Calculated properties

A missing O atom (v$_{\mathrm{O}}$) in orthorhombic Dy$_2$OS$_2$ (No. 62) (optimal growth conditions for forming the defect) was studied in r2SCAN with HSE06 band edges (remark: further charges may be stable), where its formation energy with Fermi level at valence band top (charge +2) equals -3.43 eV, its formation energy with Fermi level at valence band top (charge +1) equals -1.43 eV and its formation energy with Fermi level at valence band top (charge 0) equals 1.30 eV.